## EtCp–SiCl2 bond breaking, cyclo[C(CH2CH3)(SiCl2)CHCHCHCH]* → (EtCp)* + SiCl2*, on Ni/Si-terminated NiSi (010) (lattice parameters b < a < c)
optB88-vdW//rev-vdW-DF2 results
remark: the same calculation in rev-vdW-DF2 missed its lab check
intrinsic activation energy of the surface step, from the adsorbed reactant: 1.15 eV